DFT results

At the DFT (r2SCAN) level, delta′-NbN [P6₃/mmc, no. 194] shows a formation energy per atom of -1.31 eV/atom. In the lab, NbN (phase not stated) shows a formation enthalpy of -235.1 kJ/mol, or -1.218 eV/atom (298 K).
At the DFT (r2SCAN) level, Rb4Ir4Pt4Ge3SiAs4 [C2] shows a volumetric mass density of 8.75 g cm⁻³, an energy above the lowest-energy combination of other phases of 68 meV atom⁻¹, a cohesive energy of 4.59 eV/atom and a DOS at the Fermi level of 0.27 per eV per atom.